DFT results

crystal  system  functional  remark  equilibrium charge state for any Fermi level position in the Si gap [e]
interstitial O near the interface of HfO2/SiO2 on Si(001)  1.6 Å into the amorphous HfO2 from interface 2, the first interface of SiO2 with HfO2, bonded to 4 Hf at charge -2  HISS  one site in one model; shallow levels aren't counted  -2
an O vacancy near the interface of SiO2 on Si(001)  5.3 Å into the amorphous SiO2 from interface 1  r²SCAN  one site in one model; shallow levels aren't counted  0.00